DFT results

Calculations on Lu2Ni2Al [Immm] (structure optimized with r2SCAN, axes chosen so that c > b > a) with r²SCAN yield an average carrier speed at the Fermi level of 5.22 ×10⁵ m/s.
Calculations on C15 NaPt2 [Fd-3m] (r2SCAN-relaxed structure) with GGA-PBEsol yield an average carrier speed at the Fermi level of 7.63 ×10⁵ m/s.
With GGA-PBEsol, we obtain for TlMo6Se8 [R-3] (r2SCAN-relaxed structure) an average carrier speed at the Fermi level of 1.56 ×10⁵ m/s.
Calculations on SrNi2Ge2 [I4/mmm] (r2SCAN-relaxed structure) with HSE yield an average carrier speed at the Fermi level of 7.37 ×10⁵ m/s.